Computed values

HSE06 ΔSCF on r2SCAN+rVV10 geometries predicts that a C atom (in C4F6; bonded to F and 2 C, and to Si of the surface) of reacted hexafluorobutadiene (inserted into a surface Si-O bond) on dried a-SiO$_2$ with strained, exposed Si atoms and 1.4 free OH groups per nm² (at a coverage of 0.69/nm²) (remark: not checked against measurements; one small patch, and a learned potential made the glass; the surface is metastable, as it has a lower form; other products may be lower) has a core-level C 1s binding-energy shift (relative to C bonded to 2 C and F in gaseous C4F6) of -0.80 eV. HSE06 ΔSCF on r2SCAN+rVV10 geometries gives a C atom (bonded to H, 2 C and Co; one of 5 alike) of intact adsorbed CoCp(CO)2 on a-Al$_2$O$_3$ (7.2 OH/nm²) (at a coverage of 0.90/nm²) (remark: not checked against measurements; one small patch, and a learned potential made the glass; the surface is metastable, as it has a lower form) a core-level C 1s binding-energy shift (relative to C bonded to H, 2 C and Co in gaseous CoCp(CO)2) of -0.22 eV. PBEsol ΔSCF on r2SCAN+rVV10 geometries predicts that a C atom (bonded to 3 H and C; C-C 1.53 Å) of intact adsorbed Ru(EtCp)2 on adsorbate-free Ir(111) (at a coverage of 0.98/nm²) (remark: not checked against measurements; partly dissociated, with a bond stretched by over 18%; at best metastable, as a reacted form is lower; the hole is probably overscreened in this small cell; a charge-transfer final state, so the main line may lie higher) has a core-level C 1s binding-energy shift (relative to C bonded to 3 H and C in gaseous Ru(EtCp)2, after adding the adsorbate-free surface's work function) of 1.03 eV. HSE06 ΔSCF on r2SCAN+rVV10 geometries gives a C atom (in C3H8N; bonded to 2 H, N and C) of the adsorbed product of the step Hf(NEtMe)4 → Hf(NEtMe)3* + NEtMe* on clean (0001) surface of β-Si$_3$N$_4$ (at a coverage of 0.67/nm²) (remark: not checked against measurements; the surface is metastable, as it has a lower form; the product may have lower forms) a ΔBE(C 1s) vs. gas-phase TEMAHf (reference C bonded to 2 H, N and C) of 0.00 eV. PBEsol ΔSCF on r2SCAN+rVV10 geometries gives a C atom (bonded to 2 H, C and Ga; one of 3 alike) of intact adsorbed GaEt3 on O-precovered Ru(0001) (0.25 ML, hcp sites, 2×2) (at a coverage of 0.99/nm²) (remark: not checked against measurements; at best metastable, as a reacted form is lower) a core-level C 1s binding-energy shift (relative to C bonded to 2 H, C and Ga in gaseous GaEt3, after adding the adsorbate-free surface's work function) of -1.03 eV. PBEsol ΔSCF on r2SCAN+rVV10 geometries predicts that a C atom (bonded to O and 2 C, and to O of the surface) of intact adsorbed acetylacetone (enol) on hydroxylated ($\bar{1}$11) surface of monoclinic ZrO$_2$ with 4.5 bridging OH groups per nm² (at a coverage of 0.75/nm²) (remark: not checked against measurements; at best metastable, as a reacted form is lower; a bond of the surface opens) has a C 1s binding energy shift vs. gas-phase acetylacetone (reference C bonded to O and 2 C, bond lengths to non-H atoms 1.25, 1.43 and 1.50 Å) of 0.03 eV. PBEsol ΔSCF on r2SCAN+rVV10 geometries gives a C atom (bonded to 2 H, O and C; one of 4 alike) of intact adsorbed Si(OEt)4 on adsorbate-free Mo(110) (at a coverage of 0.89/nm²) (remark: not checked against measurements; partly dissociated, with a bond stretched by over 18%) a core-level C 1s binding-energy shift (relative to C bonded to 2 H, O and C in gaseous Si(OEt)4, after adding the adsorbate-free surface's work function) of -0.92 eV. r2SCAN ΔSCF on r2SCAN+rVV10 geometries gives a C atom (bonded to H, 2 C and Ru; C-C 1.44 to 1.46 Å, C-Ru 2.12 Å; one of 2 alike) of intact adsorbed Ru(EtCp)2 on RuAl(110) (clean surface) (at a coverage of 1.00/nm²) (remark: not checked against measurements; partly dissociated, with a bond stretched by over 18%; at best metastable, as a reacted form is lower) a C 1s XPS chemical shift vs. C bonded to H, 2 C and Ru in the free Ru(EtCp)2 molecule (non-hydrogen neighbours at 1.43, 1.43 and 2.18 Å), after addition of the work function of the adsorbate-free surface of -0.90 eV, an initial-state part of the C 1s shift (relative to C bonded to H, 2 C and Ru in gaseous Ru(EtCp)2, 1.43, 1.43 and 2.18 Å from its heavy neighbours, after adding the adsorbate-free surface's work function) of 1.26 eV and a final-state (screening) part of the C 1s shift (relative to C bonded to H, 2 C and Ru in gaseous Ru(EtCp)2, 1.43, 1.43 and 2.18 Å from its heavy neighbours, after adding the adsorbate-free surface's work function) of -2.16 eV. PBEsol ΔSCF on r2SCAN+rVV10 geometries gives a C atom (bonded to 3 H and N; one of 2 alike) of intact adsorbed SiMe3(NMe2) on amorphous HfO$_2$ bearing 6.7 fluorine atoms per square nanometer (at a coverage of 0.84/nm²) (remark: not checked against measurements; one small patch, and a learned potential made the glass; the surface is metastable, as it has a lower form) a XPS chemical shift of C 1s with respect to C bonded to 3 H and one N in gaseous (dimethylamino)trimethylsilane of 0.15 eV. HSE06 ΔSCF on r2SCAN+rVV10 geometries gives a C atom (in C4H12NSi; bonded to 3 H and N; one of 2 alike) of reacted SiMe3(NMe2) (split into C4H12NSi (on Al and N) and CH3 (on Al)) on AlN(10$\bar{1}$0) (clean surface) (at a coverage of 1.08/nm²) (remark: not checked against measurements; other products may be lower) a XPS chemical shift of C 1s with respect to C bonded to 3 H and one N in gaseous (dimethylamino)trimethylsilane of 0.00 eV. HSE06 ΔSCF on r2SCAN+rVV10 geometries predicts that a C atom (in C2HF3O2; bonded to 2 O and C, and to Si of the surface) of reacted CF3COOH (inserted into a surface Si-Si bond) on (2×1)-reconstructed Si(100) surface with one Si–OH and one Si–H per dimer, all Si–OH on the same side of the row (at a coverage of 0.85/nm²) (remark: not checked against measurements; other products may be lower) has a BE(C 1s) − BE(C 1s, C bonded to 2 O and C in CF$_3$COOH gas) of -4.21 eV.